Calculated properties

With the RPA on the volume (on r²SCAN's orbitals), we obtain for hexagonal VTiSi4 (space group P6422, No. 181) a RPA atomic volume of 13.45 Å3/atom.

Calculations on the orthorhombic cobalt ditelluride (010) surface with r2SCAN yield a vacuum work function of 4.66 eV.

Calculations on tetragonal Bi4Ni3Th3 (space group P4/nmm, No. 129) with r2SCAN yield a V/N of 24.8 Å3/atom.

Calculations on NaHg4SbSe3 (space group P-43m) with r²SCAN+rVV10 yield a net magnetic moment μ of 0.00 Bohr magnetons per atom.

With PBEsol+DMFT at 600 K with a fixed double counting, paramagnetic, we obtain for cubic Sc4Mn2CH (space group Fd-3m, No. 227) (double counting: fixed, bands: pbesol, kelvin: 600) a charge gap of the paramagnetic DMFT solution of 0.0 eV, a maximum single-axis long-lived local moment of the paramagnetic phase from DMFT of 2.95 μ_B and a maximum root-mean-square z component of the instantaneous local moment in DMFT of 3.24 μ_B.

Calculations on orthorhombic Pd5As3 (space group Pbam, No. 55) with r²SCAN+rVV10 yield a V/N of 16.0 Å3/atom.

With r2SCAN, we obtain for vanadium dioxide(B) a mass per unit volume of 4.07 g/cm^3, an energy relative to the most stable decomposition products of -12 meV/atom, an E_coh per atom of 6.09 eV per atom and a DOS(E_F) of 0.30 per eV per atom. Experimentally, it has a density of 4.05 g/cm³ (VO2(B)). Experimentally, VO2 (P21/c) has a cohesive energy of 5.96 eV per atom (heats of formation).

With optB86b-vdW, we obtain for rhombohedral BiCu (space group R-3m, No. 166) an enthalpy of formation of 0.11 eV per atom.

Calculations on cubic rubidium niobate (space group Fd-3m, No. 227) with r2SCAN yield a net magnetic moment μ of 0.00 Bohr magnetons per atom.

Calculations on rhombohedral SnCrS2 (space group R-3m, No. 166) with r²SCAN with spin-orbit coupling in second variation yield a r2SCAN orbital moment on the atom with the largest magnetic moment of -0.019 μ_B.

Calculations on SnV2C MAX phase (double counting: fixed, bands: r2scan, kelvin: 600) with r²SCAN+DMFT at 600 K with a fixed double counting yield a magnetic-ion contribution to the states at the poorer edge of the DMFT gap (0 if there is no gap or a wide band sets it) of 0.00 %.

Calculations on orthorhombic MoCaSrO5 (space group Pna21, No. 33) with r2SCAN yield an enthalpy of formation of -2.82 eV per atom.

Calculations on tetragonal TaCu2O4 (space group P4122, No. 91) with r2SCAN yield a V/N of 11.4 Å3/atom.

Calculations on orthorhombic V6SbP (space group Pmna, No. 53) with r2SCAN yield a K_0 of 202 GPa.

Calculations on triclinic Nb2HfO5 (space group P-1, No. 2) with r2SCAN yield an enthalpy of formation of -2.98 eV per atom.

Calculations on hexagonal Ta2O2N (space group P-6, No. 174) with r2SCAN yield a V/N of 11.6 Å3/atom.

Calculations on the (10-14) surface of Sb2As2Se3 (space group R-3m) with r²SCAN+rVV10 yield a specific surface energy of 0.43 J m⁻².

With r2SCAN, we obtain for 6H-perovskite Ru2CuBa3O9 (space group Cmcm, No. 63) a stabilization energy of the best altermagnetic state over the best non-altermagnetic state of -28.6 meV per magnetic atom.

With r²SCAN+U, we obtain for Cu3PdO4 (space group Fmmm) a V/N of 11.2 Å3/atom.

With r2SCAN, we obtain for hexagonal Os4Re3W2B (space group P-6m2, No. 187) (ISPIN = 1) a calculated band-gap energy of 0.00 eV.

With r2SCAN, we obtain for SrCuZnF7 (space group P21/c) a highest magnetic moment on any atom of 1.20 μ_B, a magnetic polarization J of 0.00 T and an energy advantage of parallel spin alignment over the best alternative arrangement of -4 meV per magnetic atom.

With r2SCAN, we obtain for orthorhombic Ni2CoFeB2 (space group Fmm2, No. 42) a mass per unit volume of 8.02 g/cm^3, an E_coh per atom of 5.40 eV per atom and a DOS(E_F) of 0.576 per eV per atom.

Calculations on trigonal Ti3ScCu3O9 (space group P3, No. 143) with r2SCAN yield a shear modulus of elasticity of 42 GPa and a modulus of elasticity in tension of 111 GPa.

With r²SCAN+rVV10, we obtain for HgNiSe2 (space group P21/c) an enthalpy of formation of -0.23 eV per atom.